Calculated properties

Q: What does r2SCAN give for Y6SeO12 (R-3)?
A: The Pugh's ratio B/G is 2.10, the speed of longitudinal sound waves is 6.91 km s⁻¹, the shear wave velocity is 3.73 km s⁻¹, the Debye-averaged speed of sound is 4.16 km s⁻¹, the TD is 525 K and the amorphous limit of the lattice thermal conductivity is 1.4 W/mK.

Task: estimate the r2SCAN result for Ti3GeN (Cmcm).
Answer: formation enthalpy -1.26 eV per atom

Task: estimate the r2SCAN result for PdZn2 (Cmcm).
Answer: 4d orbital population per Pd atom (occupied states) 9.6, Pd 4d-band center vs. EF (occupied states) -3.41 eV, 3d orbital population per Zn atom (occupied states) 10 and Zn 3d-band center vs. EF (occupied states) -7.65 eV

Q: What does r2SCAN give for Sc3TeS (P21/m)?
A: The formation enthalpy is -1.31 eV per atom.

Q: What does r2SCAN give for Nb2P4O15 (P2_1)?
A: The electron effective mass is 7.50 m0.

Q: What does r2SCAN give for Li3CuS2 (Ibam)?
A: The volume is 16.0 A^3/atom.

Task: estimate the r2SCAN+rVV10 result for K2CuAuI6 (I4/mmm).
Answer: potassium electric field gradient (Vzz) 0.066 ×10²¹ V/m², EFG asymmetry parameter η at the K site 0.00, modulus of the potassium nuclear quadrupole coupling e²Qq/h 0.096 MHz, K NQR frequency ν_NQR (highest line) 0.048 MHz, copper electric field gradient (Vzz) -5.42 ×10²¹ V/m² and EFG asymmetry parameter η at the Cu site 0.00

Q: What does r2SCAN give for InNb(PO4)2(SO4) (Cc)?
A: The effective electron mass in the c direction is 2.7 m0 and the effective mass of electrons along the crystallographic b axis is 4.3 m0.

Task: estimate the r2SCAN result for Ba2Pd6GeAs (R-3m).
Answer: formation enthalpy -0.70 eV per atom

Q: What does r2SCAN give for VPt (Pmma)?
A: The 3d orbital population per V atom (occupied states) is 3.9, the V 3d-band center vs. EF (occupied states) is -1.96 eV, the 5d orbital population per Pt atom (occupied states) is 8.9 and the Pt 5d-band center vs. EF (occupied states) is -4.29 eV.

Q: What does r2SCAN give for Mg3AgZn (Pmmn)?
A: The closest Ag–Zn contact distance is 2.56 Å, the closest Mg–Zn contact distance is 2.69 Å and the closest Mg–Ag contact distance is 2.70 Å.

Q: What does r2SCAN give for Ca3Ga2As4 (C2/c)?
A: The E above hull is 11 meV atom⁻¹, the atomisation energy per atom is 3.63 eV per atom and the crystal density is 4.25 g/cm3.

Q: What does r2SCAN+rVV10 give for MgInTe2 (R-3m)?
A: The N(EF) including spin-orbit coupling is 0.26 per eV per atom.

Task: estimate the r2SCAN result for Mn2FeNiN (P4/mmm).
Answer: shear modulus 96.7 GPa, elastic modulus (E) 244 GPa, ν 0.26, crystal density 6.84 g/cm3, bulk modulus 169 GPa and universal anisotropy index A^U 0.21

Task: estimate the r2SCAN+rVV10 result for Ba5Bi4 (Cmce).
Answer: mean atoms-in-molecules (AIM) basin volume for Ba 31.8 Å^3 and mean atoms-in-molecules (AIM) basin volume for Bi 56.0 Å^3

Q: What does r2SCAN give for MnNi14Sb (P4/mmm)?
A: The calculated band gap with SOC is 0.00 eV.